Calculated properties

the reaction CH2C(O)CHC(O)O* → CHC(O)CHC(O)O* + H* on Pt(111) was studied in rev-vdW-DF2, where its C-H bond length in the transition state (breaking bond) equals 1.55 Å, its magnitude of the TS imaginary frequency with the slab atoms held fixed equals 735 cm^-1, its total net Bader charge of the adsorbed species in the TS geometry equals -0.62 e and its zero-point energy correction to the forward activation energy equals -0.16 eV.